We ran PBEsol on wurtzite AlN with Mg on 8.33% of the cation sites and Si on 8.33% of the cation sites ((0001) film at +3% biaxial strain, one quasi-random Al40Mg4Si4N48 cell, single domain) (remark: the same calculation in r2SCAN+rVV10 missed its lab check) and found that its effective thin-film piezoelectric coefficient d33,f (substrate-clamped, along the surface normal) is 9.24 pm/V.
We ran CCSD(T)//ωB97X-D3(BJ) on the gas-phase dissociative ionization e⁻ + 1,4-C6H4(NH2)2 → C6H6N (SMILES Nc1cc[c]cc1) + NH2⁺ + 2 e⁻ (parent molecule: 1,4-diaminobenzene) and found that its thermochemical threshold at 0 K is 15.49 eV.
When the aqueous cleavage of the Si-O bond of Si(OH)2-O in the ring Si(OH)2O(SiH2O)3 (a cluster model of SiO2) by HF (3 additional explicit H₂O, etchant at 1 mol L⁻¹, associative reaction path) is calculated with LC-ωPBE-D3(BJ)/SMD//B3LYP-D4 (remark: this method missed its lab check), the activation free energy at 25 °C (largest rise from the reactants or any earlier minimum) is 56.8 kJ mol⁻¹ and the log10(k_Eyring/s⁻¹) per bond at 25 °C with 1 mol/L etchant is 2.8.
We ran r2SCAN on wurtzite AlN with Zn on 16.7% of the cation sites and Ti on 16.7% of the cation sites ((0001) film at -2% biaxial strain, one quasi-random Al32Zn8Ti8N48 cell) (remark: not checked against measurements) and found that its a-axis lattice constant is 3.105 angstrom and its c lattice parameter is 5.116 angstrom.
When the gas-phase reaction CoBr2 → CoBr + Br is calculated with ωB97M(2)//PBE0-D3(BJ), the bond strength as the dissociation enthalpy at T = 298 K is 344.9 kJ mol⁻¹.
When an O atom (bonded to 2 Si at 1.62 to 1.63 Å with an angle of 124°; 0.9 Å into the amorphous SiO2 from the interface at the Si face (0001) of 4H-SiC) in a stack of N-incorporated SiO₂ on the polar surfaces of 4H-SiC is calculated with HSE06 (remark: one small model of the interface), the ground-state intrinsic atomic orbital charge q_IAO of O is -0.89 e.
When germanium grain-boundary diffusion along the CSL Σ5 (310)[001] symmetric tilt boundary in face-centred cubic copper is calculated with r2SCAN (remark: this method missed its lab check), the energy of the segregated solute minus that at its most stable site in bulk Cu is -0.39 eV.
We ran a collision-limit estimate on ωB97M-V//PBE0-D3(BJ) on the gas-phase reaction Rh(allyl)(cod) → Rh(cod) + allyl (cod: 1,5-cyclooctadiene) (remark: not checked against measurements) and found that its upper bound on log10(k∞/s⁻¹) at 200 °C is -14.0, its upper bound on log10(k∞/s⁻¹) at 300 °C is -8.1 and its upper bound on log10(k∞/s⁻¹) at 400 °C is -3.9.
We ran rev-vdW-DF2 on the surface reaction cyclo[CH(SiH₂)CHCHCHCH]* → cyclo[CH(SiH)CHCHCHCH]* + H* over the Si-terminated (101̄2) plane of NbSi₂ (remark: not checked against measurements) and found that its ΔE_rxn (species adsorbed separately) is 0.01 eV.
When a Si dangling bond (backed by two Si and one Ge, a centre of the Pb family) near the interface of SiO2 on Si0.75Ge0.25(001) strained to Si (0.9 Å into the Si0.75Ge0.25 from interface 1, total charge 0, reaction: Si• + NH3 → Si-NH2 + H) is calculated with RPBE (remark: one path at one site in one model; the bonds that change differ from those named; the released atom ends up bonded, not free; may include a change elsewhere in the stack; the products have a lower arrangement; not checked against measurements), the final-state energy relative to the isolated neutral dangling bond and gas-phase NH₃ is 0.82 eV.
We ran ωB97M-V//r²SCAN+rVV10 on the etch reaction MgCl2(s) + 2 pyridine(g) → MgCl2(py)2(g) (py = pyridine) of bulk solid MgCl₂ [R-3m] (remark: only r2SCAN+rVV10 has a lab check's verdict) and found that its net reaction energy per atom removed is 0.02 eV.
We ran LAK ΔSCF on r²SCAN geometries on a Ga atom (with a share of the trapped electrons; neighbours O at 1.82, 1.88 and 2.00 Å; H at 1.55 Å; nearest metal Ga at 2.76 Å; 1.55 Å from the defect) at an O vacancy holding one H (charge -1; as H on metal; the missing O was bonded to 1 In and 2 Ga; nearest metals Ga at 1.7 Å, Ga at 1.9 Å, In at 2.0 Å, In at 3.2 Å and Ga at 3.2 Å) in amorphous ternary oxide containing indium and gallium in a mole ratio of 3 to 1 (remark: not checked against measurements; a learned potential made the glass; it may ionize in a larger cell; metals trap two of the electrons, and in HSE06 such forms are almost never as stable as charge +1; without the cell's charged background, about 0.2 eV higher per unit of positive charge) and found that its Ga 2p XPS binding energy shift vs. the mean over Ga atoms in the defect-free film is -0.10 eV.
We ran r²SCAN-D4//ωB97X-D3(BJ) on the gas-phase dissociation AlH3(OH2) → AlH3 + H2O (remark: not checked against measurements) and found that its bond strength (BDE, 0 K) is 0.80 eV.
We ran optB88-vdW//rev-vdW-DF2 on the CH₂CC adsorbate on a Sc/Si-terminated ScSi(010) slab (bulk axes c < a < b) (remark: the same calculation in rev-vdW-DF2 missed its lab check) and found that its reaction energy of formation from gaseous CH₄ and gaseous H₂ is 3.53 eV.
When atomic H adsorbed on Si-terminated Mo3Si(110) precovered with 7.4 Br per nm² (1.35 nm² cell) is calculated with rev-vdW-DF2, the Bader net charge Q_ads is -0.36 e, the adsorbate-induced work function change is -0.05 eV and the highest harmonic wavenumber of the adsorbate is 1196 cm^-1.
We ran HISS on a Ga dangling bond (backed by three N) with added OH near the interface of SiO2 on the polar faces of GaN (interface 1 (SiO₂ on Ga-polar GaN(0001)), 0.7 Å into the GaN) (remark: one site in one model; the site was built around H, so may be tight; a lower structure may be missing; the passivant also bonds to other atoms; not checked against measurements) and found that its energy released on binding a free OH radical (positive if bound), charge 0 throughout is 4.66 eV and its binding energy (positive if bound) relative to a free OH radical (Fermi level at the CBM of GaN) is 4.66 eV.